Computed values

According to PBE+D3(BJ), BiScSb₂Te₆ in Pm has a lattice constant a of 7.409 Å, a lattice constant b of 4.236 Å, a lattice constant c of 10.33 Å, a density of 6.671 g/cm³, a mean distance to the nearest neighbour of 2.957 Å and a β of the conventional cell of 104.1 °.

At the PBE level, Ga4Al3As7 in Cm shows a lattice constant a of 17.71 Å, a lattice constant b of 4.073 Å and a lattice constant c of 9.963 Å.